Computed values

Compound & System & Theory & Remark & E_bulk(parent crystal, same strain) − E_bulk(monoclinic P21/c, unstrained) [meV per cation] \\
\hline
slab model of the orthorhombic Pca21 HfO2 (001) surface (free-standing, 6 cation layers) & polar direction c, strained +1.5% along both in-plane directions, no surface passivation, sides designated by the polarization of the bulk-truncated slab & PBEsol on r2SCAN+rVV10 geometries & not checked against measurements & 80.7 \\